Computed values

LAK on r2SCAN geometries gives an O atom (bonded to 1 In and 3 Ga; 2.99 Å from the defect) at an O vacancy holding one H (charge +1; as H on metal; the missing O was bonded to 3 Ga; nearest metals Ga at 1.8 Å, Ga at 1.8 Å, Ga at 2.2 Å, Ga at 3.5 Å and Ga at 3.9 Å) in amorphous In-Ga oxide (In:Ga = 1:5) (remark: such values missed their lab check; a learned potential made the glass) a quadrupole coupling C_Q of ¹⁷O of -2.85 MHz.
r2SCAN+rVV10 predicts that the reaction Hf(NMe2)4 → Hf(NMe2)3* + NMe2* (Hf(NMe2)4 = tetrakis(dimethylamido)hafnium) at a full inhibitor layer of acetylacetone (enol) (bound by Hacac → C5H7O2* + ½ H2; 2.5 per nm²), less one molecule per cell, on clean Ru(0001) surface (1.57 nm² supercell) (remark: not checked against measurements; other bonds change too; the inhibitors move aside, over an unknown barrier) has a reaction energy (from the separated reactants to the adsorbed products) of 0.20 eV.
rev-vdW-DF2//r2SCAN+rVV10 predicts that the etch step (*N)2(*NH)Sn(NH2) + HF(g) + H2O(g) → (*N)2(*NH)SnF + H2O(g) + NH3(g) (HF replacing NH2, with H2O as the proton's relay; Sn in place of the reacting Si atom) on NH2/NH-terminated β-Si3N4(0001) (6.0 NH2/nm², 6.0 NH/nm²) (1.50 nm² surface cell) (remark: r2SCAN+rVV10 missed its lab check on barriers) has an activation barrier (from an intermediate) of 0.33 eV, a transition-state energy (relative to the separated reactants) of -1.06 eV, a reverse barrier (from an intermediate) of 0.48 eV and an overall barrier (largest rise from any state to a later one, desorption included) of 0.91 eV.
r2SCAN+rVV10 predicts that a Sn atom (in F3Sn; bonded to 3 F, and to 2 O of the surface) of reacted SnF4 (split into F3HOSn (with OH from the slab, on O) and F (on Al)) on hydroxylated α-Al2O3(0001), with 15.3 bridging OH per nm² (coverage 0.73 per nm²) (remark: other products may be lower) has a shortest bond length Sn-F of 1.92 Å, a longest bond length Sn-F of 1.98 Å, a shortest bond length Sn-O (to the surface) of 1.94 Å, a longest bond length Sn-O (to the surface) of 2.07 Å and a height above the adsorbate-free surface's top heavy atom of 2.2 Å.